DFT results

Calculations on a free-standing (001) slab of polar orthorhombic (Pca21) Hf$_{0.5}$Zr$_{0.5}$O$_2$ with 6 cation layers (polar axis c, Hf and Zr in alternate planes, 1×2 cell, with 2 × (OH⁻ added on the positive face and H⁺ added on the negative face), doped with 2 Gd for Hf and 1 O vacancy per 53 Å² cell, dopants in the middle layers) with one-shot HSE06 on r²SCAN+rVV10 orbitals and geometries (remark: not checked against measurements; the doped film is only metastable) yield a solution energy relative to bixbyite Gd$_2$O$_3$ and monoclinic HfO$_2$ of 0.032 eV per Gd.

With LDA on r²SCAN+rVV10 geometries, we obtain for an unsupported 6-cation-layer ZrO$_2$ ($\bar{1}$11) slab cleaved from the monoclinic P21/c phase (Zr-site Gd doping at mid-thickness, 2 Gd and 1 vacant O site per 44 Å² of film, uncapped) (remark: not checked against measurements) a solution energy relative to bixbyite Gd$_2$O$_3$ and monoclinic ZrO$_2$ of 0.594 eV per Gd and a doping-induced change in vacuum-level offset (absolute value) of 0.41 eV.

With one-shot HSE06 on r²SCAN+rVV10 orbitals and geometries, we obtain for an unsupported (101) nanosheet comprising 6 cationic layers of t-HfO$_2$ (P42/nmc) (Miller indices referred to a 3.6 × 3.6 × 5.2 Å cell, clean surfaces, 2 Gd substituting for Hf and 1 O vacancy per 45 Å² cell, dopants in the central layers) (remark: not checked against measurements; the doped film is only metastable) a solution energy relative to bixbyite Gd$_2$O$_3$ and monoclinic HfO$_2$ of -0.250 eV per Gd.